Computed values

compound  symmetry  case  method  calculated band gap [eV]  lab value
ZrNi5  No. 65  -0.8% uniaxial strain parallel to [010]  r2SCAN  0.00  unstrained ZrNi5 (AuBe5 type, F-43m): band gap 0 eV (a metal, no gap)
TiSiC2  No. 156  -  AM05  1.04  -